Simulation summary

Ru(C2H5)(CO)2* → Ru(C2H5)(CO)* + CO* on Ru(0001) | r2SCAN+rVV10//rev-vdW-DF2 (remark: the same calculation in rev-vdW-DF2 missed its lab check) | ETS − EIS, with the adsorbed reactant as initial state: 0.13 eV
an O dangling bond (backed by two Al) with added H near the interface of amorphous Al2O3 on monolayer WSe2, 1.5 Å into the amorphous Al2O3 from interface 1 | HSE06+D3(BJ) (remark: one site in one model; shallow levels aren't counted; a lower structure may be missing) | charge state stable throughout the bandgap of single-layer WSe2: 0.00 e